Crystal, Case, Method, Remark, "Kinetic energy of the atoms that stay (at the run's end, after 113 fs) [eV]", "Gain in potential energy (at the run's end, after 113 fs) [eV]", "Energy carried off by the damping that stands for the surrounding solid (at the run's end, after 113 fs) [eV]"
bare W(100), "one impact of a neutral 15 eV He atom, incident along the normal, on a line that passes 1.45 Å from W at the top and 1.70 Å from W at the top, slab at 0 K", r²SCAN molecular dynamics, "one trajectory, not a mean", 1.19, 1.41, 0.21